First-principles data

crystal, space group, system, method, remark, result
beta-NaFeO2-type magnesium silicon nitride, -, +1.2% [010] uniaxial strain, PET-OMat-S (machine-learned potential), -, wavenumber of the lowest-lying optical phonon at the Brillouin zone centre (negative if imaginary) 216.2 1/cm
Al3N8Sc2Y3, Cm, -, PET-OMat-S (machine-learned potential), -, wavenumber of the lowest-lying optical phonon at the Brillouin zone centre (negative if imaginary) -46.23 1/cm
CdHgSTe, P3m1, -1.5% biaxial strain in the (0001) plane, Stillinger-Weber (force field), -, wavenumber of the lowest-lying optical phonon at the Brillouin zone centre (negative if imaginary) 55.84 1/cm
cuprite (dicopper oxide), -, ε_biax = +1.6% in the (110) plane, PBE, -, wavenumber of the lowest-lying optical phonon at the Brillouin zone centre (negative if imaginary) 68.16 1/cm
tetragonal hafnium dioxide, -, -2% [001] uniaxial strain, PET-OMAD-S (machine-learned potential), -, wavenumber of the lowest-lying optical phonon at the Brillouin zone centre (negative if imaginary) 103.4 1/cm
purple plague (AuAl2), Fm-3m, +1% uniaxial strain along [111], r2SCAN, -, wavenumber of the lowest-lying optical phonon at the Brillouin zone centre (negative if imaginary) 225.8 1/cm
ZrWGe2Si2, C2, -, PET-OMat-S (machine-learned potential), -, wavenumber of the lowest-lying optical phonon at the Brillouin zone centre (negative if imaginary) 102.4 1/cm
ferrous sulfide (FeS), P4/nmm, ε_biax = +1.6% in the (001) plane, LDA, "doubtful: differences from other cells or methods may come from unequal k-meshes, smearings or other settings", wavenumber of the lowest-lying optical phonon at the Brillouin zone centre (negative if imaginary) 258.3 1/cm
Al2BInN4, P-42m, -, PBEsol, -, "wavenumber of the lowest-lying optical phonon at the Brillouin zone centre (negative if imaginary) 206.2 1/cm; orientationally averaged electronic relative permittivity εr,∞ 5.924; n∞ (orientational average) 2.434"
CoGe3Nb3Pd2, Amm2, -, SevenNet-0 (machine-learned potential), -, wavenumber of the lowest-lying optical phonon at the Brillouin zone centre (negative if imaginary) 58.17 1/cm
Ru3Si, Fm-3m, -, SevenNet-l3i5 (machine-learned potential), -, wavenumber of the lowest-lying optical phonon at the Brillouin zone centre (negative if imaginary) 65.99 1/cm
ordered Ba0.5Sr0.5F2, P4/mmm, ε_biax = +1% in the (100) plane, PBE, -, "wavenumber of the lowest-lying optical phonon at the Brillouin zone centre (negative if imaginary) 97.40 1/cm; orientationally averaged electronic relative permittivity εr,∞ 2.273; n∞ (orientational average) 1.508"
Ba3Hf2O9Zr, P4/mmm, -, SevenNet-l3i5 (machine-learned potential), -, wavenumber of the lowest-lying optical phonon at the Brillouin zone centre (negative if imaginary) 64.11 1/cm
Fe3Sn, Pm-3m, -, r2SCAN, -, wavenumber of the lowest-lying optical phonon at the Brillouin zone centre (negative if imaginary) 150.1 1/cm
ordered Hg0.5Zn0.5S0.5Se0.5, P3m1, -, Stillinger-Weber (force field), -, wavenumber of the lowest-lying optical phonon at the Brillouin zone centre (negative if imaginary) 68.91 1/cm
MgSiO3, R3c, -, PBEsol, -, wavenumber of the lowest-lying optical phonon at the Brillouin zone centre (negative if imaginary) 268.4 1/cm